Simulation summary

Pt$_{7}$CuBi$_{2}$Sb$_{2}$ (I4/mmm, No. 139) was studied in r²SCAN, where its L* value equals 83, its a* value equals 2, its CIELAB b* equals 4 and its metric chroma C*$_{ab}$ equals 5.